Formula; Symmetry; System; Theory; Remark; Result
bond scission of adsorbed CCCHO that gives CCCO* and H* on rhodium (211); -; -; harmonic transition-state theory on optB88-vdW//rev-vdW-DF2; the same calculation in rev-vdW-DF2 missed its lab check on barriers; "200 °C forward rate constant, log10(k/s⁻¹) 9.2; 300 °C forward rate constant, log10(k/s⁻¹) 9.9; 400 °C forward rate constant, log10(k/s⁻¹) 10.4; log10 of the reverse rate coefficient in s⁻¹ per surface site at 300 °C, for unit coverages of the reacting species 5.1"
gaseous SbEt3; -; name: triethylantimony; binary-encounter-Bethe (BEB) theory on Hartree-Fock orbitals with an ωB97M-V threshold; not checked against measurements; "peak electron-impact total ionization cross section (TICS) 21.5 Å²; electron energy E_max at peak ionization cross section 68 eV"
InGaZnO4; P2/m; Li on Zn's site next to Zn on Ga's site, with its cations ordered, in its lowest form at each charge; HSE06; "it may have changed its form; not checked against measurements"; "E_form(ε_biax = -2%) − E_form(ε_biax = 0), (001) plane, q = 0 126 meV; E_form(ε_biax = +2%) − E_form(ε_biax = 0), (001) plane, q = 0 -258 meV"
c-indium sesquioxide; -; S_O center, uncharged; HSE06; -; "on-site IFC of S (softest axis) 9.2 eV/Å²; S self-force constant in the principal direction of intermediate stiffness 11.4 eV/Å²; S self-force constant along the stiffest principal axis 23.4 eV/Å²"
gas-phase conversion of Ti(CH3)Cl3 to Ti(SiH3)(CH3)Cl2 via silylation by SiH4 with release of HCl; -; -; transition-state theory with Eckart tunneling on ωB97M-V//ωB97X-D3(BJ); not checked against measurements; "log10 rate constant (cm3 molecule-1 s-1, 100 °C, high-P limit) -40.1; log10 rate constant (cm3 molecule-1 s-1, 200 °C, high-P limit) -34.4; log10 rate constant (cm3 molecule-1 s-1, 300 °C, high-P limit) -30.6; log10 rate constant (cm3 molecule-1 s-1, 400 °C, high-P limit) -27.9"
aqueous [MoO2(C4H4O5)(H2O)2]; -; "distorted octahedral, singlet, ligand bound by 1 alcohol O and 1 carboxyl O, protonated at carboxyl O; ligand, in any protonation state: L-malate"; ωB97M-V/SMD//B3LYP-D4 with no outer waters; -; "intrinsic atomic orbital (IAO) charge of the Mo atom 1.87 e; intrinsic atomic orbital charge on the L-malate ligand -1.00 e; mean IAO charge per oxido ligand -0.59 e; mean IAO partial charge on the H₂O ligands 0.16 e; q_IAO(most positive H) 0.458 e"
a-In–Ga–Zn–O with cation ratio In:Ga:Zn = 1:3:6; -; O atom (neighbours Zn at 1.97 Å (which has 4 O), Zn at 2.08 Å (4 O), In at 2.11 Å (5 O)), quenched sample no. 3, free of defects, convolved with a 1 eV broadening function, energies calibrated on the observed peak of ZnO; LAK with a full core hole on r²SCAN geometries; "such values missed their lab check; a learned potential made the glass"; "rising-edge energy at 0.25 Mb in the O K-edge absorption spectrum 531.05 eV; spectral centroid Ec of the oxygen K-edge absorption in the range 528 to 548 eV 538.11 eV; X-ray absorption peak energy Ep (O K edge, 1st of 4 peaks) 532.9 eV; O K-edge NEXAFS peak energy (2nd peak out of 4) 536.5 eV; hν at O K-edge XAS peak 3 of 4 539.7 eV; E_peak (O K-edge XAS, peak 4 of 4) 542.4 eV"
FeB-type titanium monosilicide; Pnma; -; r2SCAN; not checked against measurements; "SF, summed over both spins 9.80 Å⁻²; mean Fermi velocity vF 3.93 ×10⁵ m/s; N(EF) 0.236 states/(eV atom)"
TiN(111) surface with a full O monolayer at bulk-continuation N sites, one in three O present as O-H; -; "reaction O-H* + HfCp(NMe2)3 → O-Hf(C5H5)(NMe2)2* + HNMe2 (with further changes of bonds; HfCp(NMe2)3 = (cyclopentadienyl)tris(dimethylamido)hafnium), 0.93 nm² periodic slab model"; rev-vdW-DF2//r²SCAN+rVV10; "not checked against measurements; other bonds change too; the gaseous product is hardly bound there"; reaction energy before product desorption, relative to the separated reactants -1.91 eV
gaseous H2CN; -; name: methaniminyl radical; ωB97X-D3(BJ); -; "harmonic vibrational wavenumber (mode 1 of 6, in increasing order) 941 cm^-1; harmonic vibrational wavenumber (mode 2 of 6, in increasing order) 1013 cm^-1; harmonic vibrational wavenumber (mode 3 of 6, in increasing order) 1385 cm^-1; harmonic vibrational wavenumber (mode 4 of 6, in increasing order) 1755 cm^-1; harmonic vibrational wavenumber (mode 5 of 6, in increasing order) 3012 cm^-1; harmonic vibrational wavenumber (mode 6 of 6, in increasing order) 3080 cm^-1"
Mo(110), with half a layer of O in threefold hollows (2×1); -; "surface Mo atom (bonded to 2 O and 10 Mo, and to S of the adsorbate; 1.1 Å below the adsorbate-free surface's top heavy atom) beside reacted BuSH (split into C4H9S (on Mo) and H (on Mo)), coverage 0.89 per nm²"; r²SCAN on r²SCAN+rVV10 geometries; other products may be lower; "atoms-in-molecules (AIM) charge on Mo in the ground state 0.75 e; final-state partial charge on Mo from Bader analysis, including the charge of the core hole 0.28 e"
SiCl3N(CH3)2 on the Mo/Si-terminated (110) surface of tetragonal MoSi2; -; -; rev-vdW-DF2; this method missed its lab check; "energy of adsorption (negative = exothermic) -1.71 eV; ΔE_form against gas-phase CH4, NH3, SiH4, HCl and H2 -2.80 eV"